Calculated properties

r2SCAN+U gives MnWF₅ in Amm2, #38 a volume per atom of 17 A^3/atom.
DFT (r2SCAN) predicts that Cu2GeS3 in Cmc21 has a volume per atom of 18 A^3/atom.